Simulation summary

When VAs [P63/mmc] is calculated with PET-OMat-S (machine-learned potential), the mean atomic volume is 15.3 A^3/atom.

We ran PBE+D3(BJ) on orthorhombic Al3InSb2Bi2 [#42] and found that its mean atomic volume is 26.8 A^3/atom.

We ran MACE-MPA-0 (machine-learned potential) on rhombohedral InScO3 [#161] and found that its mean atomic volume is 12.6 A^3/atom.

When orthorhombic Ga2AlSb3 [#44] is calculated with PET-OMAD-S (machine-learned potential), the mean atomic volume is 28.7 A^3/atom.